Simulation summary

* LaRhGa11 (C2/m): DFT-r2SCAN reflectivity for light of wavelength 450 nm 72 %, reflectivity for light of wavelength 550 nm 70 %, reflectivity for light of wavelength 633 nm 73 %, reflectivity for light of wavelength 650 nm 74 %
* SRO (#12): DFT-r2SCAN conduction-band density-of-states effective mass 6.8 m_e, effective DOS Nc (T = 300 K) 4.4e+20 cm⁻³, spacing of the two lowest CBs 0.00 eV, valence-band hole effective mass 2.2 m_e, DOS effective mass m*_DOS (holes) 8.1 m_e, effective DOS Nv (T = 300 K) 5.8e+20 cm⁻³
* HfTiP2 (P-6m2): DFT-r2SCAN Hf 5d projected DOS at the Fermi level (states/eV per Hf atom) 0.43, Ti 3d projected DOS at the Fermi level (states/eV per Ti atom) 0.78, P 3p projected DOS at the Fermi level (states/eV per P atom) 0.041
* C13H17N7O (#2): r2SCAN+rVV10 shifted to the HSE06 gap direct absorption onset at α = 1 μm⁻¹ 4.08 eV, theoretical absorption edge offset above Eg 0.01 eV, direct absorption onset at α = 10 μm⁻¹ 4.11 eV, α_dir(589 nm) 0.00 per μm, theoretical maximum power conversion efficiency of a 0.5 μm thick solar cell from direct absorption 0.0 %
* Ba2CuAsP (#36): r2SCAN+rVV10 avg. Im ε_inter for λ from 800 to 2500 nm 5.9
* rubidium palladium sulfide Rb2Pd3S4 (#70): DFT-r2SCAN shortest Pd–S bond length 2.35 Å, shortest Rb–S bond length 3.56 Å
* rubidium cerium tin sulfide Rb3Ce2SnS6 (#12): DFT-HSE06 largest unsigned sphere-projected magnetic moment among cerium sites 0.98 μ_B, largest unsigned sphere-projected magnetic moment among tin sites 0.19 μ_B
* Sc-Nb-Ir-Bi compound ScNbIr2Bi2 (#31): DFT-r2SCAN bulk modulus 141 GPa
* La3Cu4P4F2 (#139): DFT-r2SCAN free-carrier plasma frequency 1.98 eV, Fermi-surface rms average of vF 3.82 ×10⁵ m/s, figure of merit ρ0λ 50.0 ×10⁻¹⁶ Ω m², plasma frequency along the direction where it is lowest 0.35 eV, plasma frequency along the direction where it is highest 2.41 eV, ρ × λ (best axis) 33.9 ×10⁻¹⁶ Ω m²
* CuTiF6 (P-1): r2SCAN+U number of 3d electrons per copper atom in filled states 9.0, occupied Cu 3d band centre relative to the VBM -2.71 eV, number of 3d electrons per titanium atom in filled states 1.7, occupied Ti 3d band centre relative to the VBM -3.87 eV, number of 2p electrons per fluorine atom in filled states 5.6, occupied F 2p band centre relative to the VBM -2.86 eV
* Hf-Pd-Zn compound HfPdZn11 (#12): DFT-r2SCAN mean Hf Bader volume 16.6 Å3, mean Pd Bader volume 17.6 Å3, mean Zn Bader volume 14.2 Å3
* ZnGa3Sb4 (I-42m): r2SCAN+rVV10 average Zn Bader charge 0.27 e, average Ga Bader charge 0.33 e, average Sb Bader charge -0.32 e
* La4SnAsTe2 (#10), 119Sn Mössbauer spectroscopy: r2SCAN+rVV10 Sn IS vs. CaSnO3 or SnO2 1.99 mm/s, quadrupole splitting ΔEQ of Sn -0.14 mm/s, electric field gradient Vzz at Sn 1.69 ×10²¹ V/m², ηQ(Sn) 0.24
* indium tantalum selenide InTa4Se8 (#216): DFT-r2SCAN cell volume per atom 22.8 A^3/atom
* La-Ru-Ga compound LaRuGa (#62): DFT-r2SCAN absolute value of the nuclear quadrupole coupling constant of ruthenium 82.5 MHz, highest ν_NQR(Ru) 24.2 MHz, electric field gradient Vzz at Ga 4.54 ×10²¹ V/m², ηQ(Ga) 0.81, absolute value of the nuclear quadrupole coupling constant of gallium 18.8 MHz, highest ν_NQR(Ga) 10.4 MHz
* C6H7ClIN (#29): r2SCAN+rVV10 average C Bader charge 0.00 e, average H Bader charge 0.26 e, average N Bader charge -1.21 e, average I Bader charge 0.14 e, average Cl Bader charge -0.74 e
* Mg-Ti-Rh-In compound MgTiRhIn (#99): DFT-r2SCAN interband imaginary permittivity ε″ at 3 eV 25, interband imaginary permittivity ε″ at 5 eV 7.4
* Pu-Pd-Au compound PuPd2Au4 (#139): DFT-r2SCAN Pu 6d projected DOS at the Fermi level (states/eV per Pu atom) 0.49, Pu 5f projected DOS at the Fermi level (states/eV per Pu atom) 2.81, Pd 4d projected DOS at the Fermi level (states/eV per Pd atom) 0.24, Au 5d projected DOS at the Fermi level (states/eV per Au atom) 0.068
* lanthanum yttrium nitride La5YN6 (#12): DFT-r2SCAN [10−1] hole mass 0.29 m_e, hole effective mass along the b axis 2.3 m_e, [101] hole mass 2.3 m_e
* Ta-Pd-Cu compound TaPdCu4 (#216): DFT-r2SCAN (remark: metallic, and in good metals electrons carry most of the heat) Wiedemann–Franz electronic thermal conductivity at 300 K 18 W m-1 K-1, B/G 2.22, longitudinal sound velocity 5.24 km s⁻¹, transverse sound velocity 2.78 km s⁻¹, average acoustic velocity 3.11 km s⁻¹, Debye temp. 396 K, amorphous limit of the lattice thermal conductivity 1.1 W m-1 K-1
* ZnGa12Al7 (R-3): DFT-r2SCAN elastic stiffness C15 1.1 GPa
* silver zinc fluoride AgZnF3 (#167): DFT-r2SCAN ∂Eg/∂p 11.0 meV/GPa, theoretical change in band gap per unit volumetric strain -1.08 eV, theoretical derivative of the smallest direct gap with respect to ln V -0.84 eV, bulk modulus under hydrostatic loading 98.3 GPa
* C22H26Cd2N8O18 (P-1): r2SCAN+rVV10 effective electron mass in the a direction 3.0 m_e
* ordered Hf0.25Zr0.75P (#221): DFT-r2SCAN cell volume per atom 18.3 A^3/atom